Simulation summary

crystal; functional; remark; result
Cl adatom defect on a suspended 1T-HfS2 monolayer; rev-vdW-DF2; not checked against measurements; ΔHf(q = 0) vs Cl2 gas 0.48 eV
Al on W's site in free-standing monolayer 2H-WS2; r2SCAN+rVV10; "a lower bound, as the guest's own compounds aren't counted; not checked against measurements"; "formation energy of the neutral defect under W-rich conditions, with μ_Al referenced to fcc Al 3.00 eV; formation energy of the neutral defect under S-rich conditions, with μ_Al referenced to fcc Al 0.45 eV"
h-BN (monolayer, freestanding) with Sn_B and an adjacent H adatom; DFT-HSE06; "depends on the cell's size; a lower bound, as the guest's own compounds aren't counted; not checked against measurements"; "formation energy when neutral (B-rich, with Sn from α-Sn and H from H2 gas) 4.36 eV; formation energy when neutral (N-rich, with Sn from α-Sn and H from H2 gas) 1.69 eV"
Cr on Mo's site beside O on S's site in free-standing monolayer 2H-MoS2; DFT-HSE06; "a hybrid suits the metal reservoir poorly; not checked against measurements"; formation energy when neutral (from bcc Cr, O2 gas, bcc Mo and α-S) 0.82 eV
B on Te's site in free-standing monolayer 2H-MoTe2; rev-vdW-DF2; not checked against measurements; formation energy when neutral (from α-B and solid Te) 2.42 eV
W on Pt's site in free-standing monolayer 1T-PtSe2; r2SCAN+rVV10; "a lower bound, as the guest's own compounds aren't counted; not checked against measurements"; "defect formation energy in the neutral charge state, Pt-rich limit, bulk bcc W as the W reservoir 1.29 eV; defect formation energy in the neutral charge state, Se-rich limit, bulk bcc W as the W reservoir 0.23 eV"
P_Se defect in a free-standing 1T-ZrSe2 monolayer; rev-vdW-DF2; "depends on the cell's size; not checked against measurements"; formation energy when neutral (from black P and solid Se) 1.76 eV
N interstitial within a freestanding 2H-MoSe2 monolayer; r2SCAN+rVV10; "the same atoms are lower as another defect; not checked against measurements"; ΔHf(q = 0) vs N2 gas 2.89 eV
H on Se's site in free-standing monolayer GaSe; rev-vdW-DF2; not checked against measurements; uncharged-defect formation energy (μ from H2 gas and solid Se) 2.83 eV
Ni_Pd substitutional impurity in unsupported 2D penta-PdSe2; r2SCAN+rVV10; not checked against measurements; formation energy when neutral (from fcc Ni and fcc Pd) 0.28 eV
adatom of H on free-standing monolayer WSe2 (2H) under 2% biaxial tension; rev-vdW-DF2; "the same atoms are lower as another defect; not checked against measurements"; ΔHf(q = 0) vs H2 gas 1.93 eV
Pt_Pd substitutional impurity in unsupported 2D penta-PdS2; rev-vdW-DF2; "a lower bound, as the guest's own compounds aren't counted; not checked against measurements"; "formation energy of the neutral defect under S-rich conditions, with μ_Pt referenced to fcc Pt -0.67 eV; formation energy of the neutral defect under Pd-rich conditions, with μ_Pt referenced to fcc Pt -0.09 eV"
Ag-for-Sn substitution in a freestanding monolayer of SnO; DFT-HSE06; not checked against measurements; formation energy when neutral (from fcc Ag and α-Sn) 2.74 eV
O_Se point defect in 1L Janus MoSSe (2H), free-standing; DFT-HSE06; not checked against measurements; uncharged-defect formation energy (μ from O2 gas and solid Se) -1.42 eV
substitutional O at an inner S site in a freestanding TiS3 monolayer; DFT-HSE06; not checked against measurements; neutral formation energy from O2 gas and α-S -1.42 eV
Hf adatom defect on a suspended 1T-HfSe2 monolayer; r2SCAN+rVV10; "depends on the cell's size; not checked against measurements"; "E_f^0 referenced to hcp hafnium 1.94 eV; formation energy of the neutral defect under Hf-rich conditions 1.94 eV; formation energy of the neutral defect under Se-rich conditions 6.35 eV"